First-principles data

* bare Ru(0001) surface relative to amorphous SiO2 with 4.1 OH nm⁻², initial uptake of dicobalt hexacarbonyl tert-butylacetylene with no inhibitor, p_precursor = 10 Pa: transition-state theory on r²SCAN+rVV10 (no better than guessing on published processes) (remark: this method missed its lab check on sticking probabilities; first steps on ideal surfaces, not a film's selectivity; one patch of a glass that a learned potential made; the slab has a lower form; this approach missed its lab check on selectivity; uptake on Ru(0001) may be too high; uptake on SiO2 may be too low) log10 of the uptake rate ratio of Ru(0001) to SiO2 at 350 °C 11.4